Calculated properties

| formula | space group | case | theory | remark | surface energy [J/m2] | experiment |
|---|---|---|---|---|---|---|
| (0 1 0)-oriented Ti₃Cu₂Al₄ surface | C2/m, #12 | d_slab = 4.2 Å | PET-MAD-S 1.6 (machine-learned potential) | - | 1.68 | - |
| (112̄0)-oriented TaAs surface | P6₃/mmc, #194 | d_slab = 10.0 Å | HSE06 | doubtful: it includes the strain energy of another functional's geometry | 1.82 | - |
| (101̄0)-oriented CoPtF₆ surface | R3̄, #148 | d_slab = 4.3 Å | r²SCAN+rVV10 | doubtful: it includes the strain energy of another functional's geometry | 0.79 | - |
| (0 0 1)-oriented VMo₂ surface | C2/m, #12 | d_slab = 4.4 Å | PET-MAD-S 1.6 (machine-learned potential) | - | 2.94 | - |
| Al2MoO6 | P42/mnm | (100) surface, 6.7 Å film | HSE06 | - | 1.13 | - |
| (101̄0)-oriented Ca₂Pd surface | P6̄2m, #189 | d_slab = 20.5 Å | PBEsol | - | 0.55 | - |
| (1 1 0)-oriented Sc₃AuAl₂ surface | P4/mmm, #123 | d_slab = 12.0 Å | HSE06 | doubtful: it includes the strain energy of another functional's geometry | 1.33 | - |
| Pb2Sn2SeTe3 | C2/m | (010) surface, 4.4 Å film | HSE06 | doubtful: it includes the strain energy of another functional's geometry | 0.15 | - |
| (112̄0)-oriented Y₂CF₂ surface | P3̄m1, #164 | d_slab = 9.1 Å | WC | doubtful: it includes the strain energy of another functional's geometry | 1.67 | - |
| (112̄0)-oriented YPt₂Al surface | R3̄m, #166 | d_slab = 6.5 Å | r2SCAN | - | 1.50 | - |
| (1 1 1)-oriented fcc Co surface | - | d_slab = 14.0 Å | TM | doubtful: it includes the strain energy of another functional's geometry | 2.77 | Co (Fm-3m): mean surface energy = 2.282 J/m² (high temperature, near melting point) |
| (1 1 0)-oriented W₅As₄ surface | I4/m, #87 | d_slab = 20.3 Å | PBEsol | - | 1.18 | - |